{"compound": "half-Heusler ZrFeTe", "method": "r2SCAN + spin-orbit coupling", "valence spin splitting [meV]": 0.00, "conduction spin splitting [meV]": 0.00}
{"compound": "SnRh2Tl2O6", "space_group": "C2/m", "method": "r2SCAN + spin-orbit coupling", "valence spin splitting [meV]": 0.00, "valence spin splitting coefficient α [eV Å]": 0.00, "conduction spin splitting [meV]": 0.00, "conduction spin splitting coefficient α [eV Å]": 0.00}
{"compound": "BaGeTe2", "space_group": "C2/c", "method": "r2SCAN + spin-orbit coupling", "valence spin splitting [meV]": 0.00, "valence spin splitting coefficient α [eV Å]": 0.00, "conduction spin splitting [meV]": 0.00, "conduction spin splitting coefficient α [eV Å]": 0.00}
{"compound": "MoAgRbO4", "space_group": "P21/m", "method": "r2SCAN + spin-orbit coupling", "valence spin splitting [meV]": 0.00, "valence spin splitting coefficient α [eV Å]": 0.00, "conduction spin splitting [meV]": 0.00, "conduction spin splitting coefficient α [eV Å]": 0.00}
{"compound": "GeSeCl2", "space_group": "Pnna", "method": "r2SCAN + spin-orbit coupling", "valence spin splitting [meV]": 0.00, "valence spin splitting coefficient α [eV Å]": 0.00, "conduction spin splitting [meV]": 0.00, "conduction spin splitting coefficient α [eV Å]": 0.00}
{"compound": "YSrBO4", "space_group": "P21/m", "method": "r2SCAN + spin-orbit coupling", "valence spin splitting [meV]": 0.00, "valence spin splitting coefficient α [eV Å]": 0.00, "conduction spin splitting [meV]": 0.00, "conduction spin splitting coefficient α [eV Å]": 0.00}
{"compound": "Lu2O6S", "space_group": "C2/c", "method": "r2SCAN + spin-orbit coupling", "valence spin splitting [meV]": 0.00, "valence spin splitting coefficient α [eV Å]": 0.00, "conduction spin splitting [meV]": 0.00, "conduction spin splitting coefficient α [eV Å]": 0.00}
{"compound": "InYNa2O4", "space_group": "P2/m", "method": "r2SCAN + spin-orbit coupling", "valence spin splitting [meV]": 0.00, "valence spin splitting coefficient α [eV Å]": 0.00, "conduction spin splitting [meV]": 0.00, "conduction spin splitting coefficient α [eV Å]": 0.00}
{"compound": "C3H3NO2S2", "space_group": "P21/c", "method": "r2SCAN + spin-orbit coupling", "valence spin splitting [meV]": 0.00, "valence spin splitting coefficient α [eV Å]": 0.00, "conduction spin splitting [meV]": 0.00, "conduction spin splitting coefficient α [eV Å]": 0.00}
{"compound": "C12H9ClN4OS", "space_group": "P-1", "method": "r2SCAN + spin-orbit coupling", "valence spin splitting [meV]": 0.00, "valence spin splitting coefficient α [eV Å]": 0.00, "conduction spin splitting [meV]": 0.00, "conduction spin splitting coefficient α [eV Å]": 0.00}
{"compound": "MgCsPO4", "space_group": "P21/c", "method": "r2SCAN + spin-orbit coupling", "valence spin splitting [meV]": 0.00, "valence spin splitting coefficient α [eV Å]": 0.00, "conduction spin splitting [meV]": 0.00, "conduction spin splitting coefficient α [eV Å]": 0.00}
{"compound": "NaBO4H4", "space_group": "P21/c", "method": "r2SCAN + spin-orbit coupling", "valence spin splitting [meV]": 0.00, "valence spin splitting coefficient α [eV Å]": 0.00, "conduction spin splitting [meV]": 0.00, "conduction spin splitting coefficient α [eV Å]": 0.00}
{"compound": "C16H18N4Na2O12V2", "space_group": "P-1", "method": "r2SCAN + spin-orbit coupling", "valence spin splitting [meV]": 0.00, "valence spin splitting coefficient α [eV Å]": 0.00, "conduction spin splitting [meV]": 0.00, "conduction spin splitting coefficient α [eV Å]": 0.00}
{"compound": "NaLi2YCl6", "space_group": "R3", "method": "r2SCAN + spin-orbit coupling", "valence spin splitting [meV]": 4, "valence spin splitting coefficient α [eV Å]": 0.07, "conduction spin splitting [meV]": 18, "conduction spin splitting coefficient α [eV Å]": 0.09}
{"compound": "CaTlRb2Cl5", "space_group": "P4/mmm", "method": "r2SCAN + spin-orbit coupling", "valence spin splitting [meV]": 0.00, "valence spin splitting coefficient α [eV Å]": 0.00, "conduction spin splitting [meV]": 0.00, "conduction spin splitting coefficient α [eV Å]": 0.00}
{"compound": "C10H10N4O3", "space_group": "C2", "method": "r2SCAN + spin-orbit coupling", "valence spin splitting [meV]": 0.00, "conduction spin splitting [meV]": 0.00}
{"compound": "Au2RbSbSe4", "space_group": "I222", "method": "r2SCAN + spin-orbit coupling", "valence spin splitting [meV]": 45, "valence spin splitting coefficient α [eV Å]": 0.30, "conduction spin splitting [meV]": 7, "conduction spin splitting coefficient α [eV Å]": 0.18}
{"compound": "C12H7N3OS", "space_group": "Cc", "method": "r2SCAN + spin-orbit coupling", "valence spin splitting [meV]": 0.00, "conduction spin splitting [meV]": 0.00}
{"compound": "NbLiO3", "space_group": "P4mm", "method": "r2SCAN + spin-orbit coupling", "valence spin splitting [meV]": 0.00, "conduction spin splitting [meV]": 0.00}
{"compound": "PtPdTi2Ge2", "space_group": "Pm", "method": "r2SCAN + spin-orbit coupling", "valence spin splitting [meV]": 0.00, "conduction spin splitting [meV]": 9, "conduction spin splitting coefficient α [eV Å]": 0.14}
{"compound": "C7H2NBr2Cl", "space_group": "P21/m", "method": "r2SCAN + spin-orbit coupling", "valence spin splitting [meV]": 0.00, "valence spin splitting coefficient α [eV Å]": 0.00, "conduction spin splitting [meV]": 0.00, "conduction spin splitting coefficient α [eV Å]": 0.00}
{"compound": "ZrP2S8", "space_group": "P-4n2", "method": "r2SCAN + spin-orbit coupling", "valence spin splitting [meV]": 1, "conduction spin splitting [meV]": 0.00}
{"compound": "CsAcGeS4", "space_group": "P21/m", "method": "r2SCAN + spin-orbit coupling", "valence spin splitting [meV]": 0.00, "valence spin splitting coefficient α [eV Å]": 0.00, "conduction spin splitting [meV]": 0.00, "conduction spin splitting coefficient α [eV Å]": 0.00}
{"compound": "Ga3RbS5", "space_group": "P21/c", "method": "r2SCAN + spin-orbit coupling", "valence spin splitting [meV]": 0.00, "valence spin splitting coefficient α [eV Å]": 0.00, "conduction spin splitting [meV]": 0.00, "conduction spin splitting coefficient α [eV Å]": 0.00}
{"compound": "C19H11NO2RuS", "space_group": "P-1", "method": "r2SCAN + spin-orbit coupling", "valence spin splitting [meV]": 0.00, "valence spin splitting coefficient α [eV Å]": 0.00, "conduction spin splitting [meV]": 0.00, "conduction spin splitting coefficient α [eV Å]": 0.00}
{"compound": "PdNaKH4", "space_group": "I-4m2", "method": "r2SCAN + spin-orbit coupling", "valence spin splitting [meV]": 0.00, "conduction spin splitting [meV]": 0.00}
{"compound": "ordered Mg0.5Hg0.5Se", "space_group": "Pmn21", "method": "r2SCAN + spin-orbit coupling", "valence spin splitting [meV]": 0.00, "valence spin splitting coefficient α [eV Å]": 0.05, "conduction spin splitting [meV]": 0.00, "conduction spin splitting coefficient α [eV Å]": 0.06}
{"compound": "SnBF4I", "space_group": "C2/m", "method": "r2SCAN + spin-orbit coupling", "valence spin splitting [meV]": 0.00, "valence spin splitting coefficient α [eV Å]": 0.00, "conduction spin splitting [meV]": 0.00, "conduction spin splitting coefficient α [eV Å]": 0.00}
{"compound": "KH3Se2O6", "space_group": "P21/c", "method": "r2SCAN + spin-orbit coupling", "valence spin splitting [meV]": 0.00, "valence spin splitting coefficient α [eV Å]": 0.00, "conduction spin splitting [meV]": 0.00, "conduction spin splitting coefficient α [eV Å]": 0.00}
{"compound": "AsS", "space_group": "P212121", "method": "r2SCAN + spin-orbit coupling", "valence spin splitting [meV]": 16, "conduction spin splitting [meV]": 25}
{"compound": "C16H20N2O6", "space_group": "P-1", "method": "r2SCAN + spin-orbit coupling", "valence spin splitting [meV]": 0.00, "valence spin splitting coefficient α [eV Å]": 0.00, "conduction spin splitting [meV]": 0.00, "conduction spin splitting coefficient α [eV Å]": 0.00}
{"compound": "Sc2MgSe4", "space_group": "I-42d", "method": "r2SCAN + spin-orbit coupling", "valence spin splitting [meV]": 9, "valence spin splitting coefficient α [eV Å]": 0.24, "conduction spin splitting [meV]": 0.00}